First-principles data

At the r²SCAN level, RhRuZnZr (space group Pmmm, no. 47) shows a plasma frequency of 4.61 eV, a rms Fermi velocity of 4.99 ×10⁵ m/s, a resistivity times mean free path of 12.8 ×10⁻¹⁶ Ω m², a lowest plasma frequency of 4.26 eV, a highest plasma frequency of 4.90 eV and a resistivity times mean free path along best axis of 11.0 ×10⁻¹⁶ Ω m².
At the r²SCAN level, InLa3 (space group P6_3/mmc, no. 194) (remark: metallic, and in good metals electrons carry most of the heat) shows a bulk over shear modulus of 2.23, a longitudinal sound speed of 2.99 km/s, a transverse sound speed of 1.58 km/s, a mean sound speed of 1.77 km/s, a Debye temperature of 164 K and a minimum lattice thermal conductivity of 0.33 W/(m K).
At the r²SCAN level, FPb3Sr5 (space group I4/mcm, no. 140) shows a volume of 34 Å³ per atom.
At the r²SCAN level, Ba10ClF4N5 (space group R-3m, no. 166) shows a hole mass (in the ab plane) of 3.5 m_e.
According to r2SCAN shifted to the HSE06 gap, CsF6GaTl2 (space group R-3m, no. 166) has a refractive index at long wavelengths of 1.63, an electronic permittivity of 2.67, a refractive index at 589 nm of 1.66, a birefringence at long wavelengths of 0.008, a birefringence at 589 nm of 0.007 and a Abbe number of 37.
According to HSE06, CaTiIr2Ge (space group I-4m2) has a calculated band gap of 0.0 eV.
At the r²SCAN level, Ca2GaSn4 (space group I4/mmm, no. 139) shows an absorption of a small sphere in water (400 to 700 nm) of 16 μm²/μm³ and an absorption of a small sphere in water (700 to 1350 nm) of 2.8 μm²/μm³.
According to r²SCAN, CeN6Na3Np2 (space group C2/m, no. 12) has an electrons per atom (filled shells, Np 5f) of 3.8, a band centre from the Fermi level (filled shells, Np 5f) of -1.83 eV, an electrons per atom (filled shells, N 2p) of 3.8 and a band centre from the Fermi level (filled shells, N 2p) of -2.93 eV.
At the r2SCAN + SOC level, Ba3Sb4Sc2 (space group C2/m, no. 12) shows a valence spin splitting of 0.00 meV, a valence spin splitting coefficient α of 0.00 eV Å, a conduction spin splitting of 0.00 meV and a conduction spin splitting coefficient α of 0.00 eV Å.
According to r2SCAN+U, HfO6ScV2 (space group P1, no. 1) has a quadrupole coupling size (Hf) of 697 MHz and a highest NQR line (Hf) of 148 MHz.
At the r²SCAN level, ScFe4Sn (space group F-43m) shows a nearest neighbours (Fe–Fe) of 2.49 Å, a nearest neighbours (Sc–Fe) of 2.94 Å and a nearest neighbours (Fe–Sn) of 2.95 Å.
At the r²SCAN level, Sc2Pt7Al12 (space group P-6) shows a unscreened plasma energy of free electrons of 3.54 eV, a least unscreened plasma energy over polarisations of 2.83 eV, a lowest plasmon of 18.54 eV, a plasmonic quality −ε1/ε2 at 633 nm of 0.36, a sunlight absorbed by an opaque piece of 36 % and a daylight through a 10 nm film of 26 %.